First-principles data

Compound	Space group	Theory	B<sub>0</sub> [GPa]
monoclinic As3 La1	C2/m, no. 12	DFT-r2SCAN	68